DFT results

Calculations on SrScHfPt₂ (100) (space group I4̄m2) (film thickness 4.5 Å) with rev-vdW-DF2 yield an electron work function of 3.0 eV.

Calculations on CaRhAsF (space group P4/nmm) with PET-MAD-S 1.6 (machine-learned potential) yield an average volume per atom of 17 Å^3/atom.

With MACE-MPA-0 (machine-learned potential), we obtain for UCoGe (space group Pnma) an average volume per atom of 17 Å^3/atom.

With HSE06, we obtain for CaPtAuAl₂ (space group Fmm2) a compression modulus of 90 GPa.

With TASK, we obtain for Pb₂HgO₂Cl₂ (010) (space group C2/m) (film thickness 9.7 Å) a conduction band minimum below the vacuum level of 2.1 eV.

Calculations on the point defect Hg_Ag (site 2 of 2) in Ag₃CuZn₁₂ (space group P4/mmm) (Hg doping level: 16.7%) with r2SCAN+rVV10 (remark: doubtful: the k-mesh, or the interpolation on it, may be too coarse) yield an average DOS within approximately ±0.4 eV of the Fermi level of 0.276 states/eV per atom.

With HSE06, we obtain for Au₂CuSn₃ (100) (space group C2/m) (film thickness 13.0 Å) an average DOS within approximately ±0.2 eV of the Fermi level of 0.312 states/eV per atom.

Calculations on Pb₃Sn₂Se₂Te₃ (112̄0) (space group R3m) (film thickness 4.4 Å) with HSEsol yield a computed VBM–CBM gap of 1.7 eV.